First-principles data

CrTiN2(10-17) surface (space group R-3m) was studied in r2SCAN, where its surface energy equals 1.9 J/m².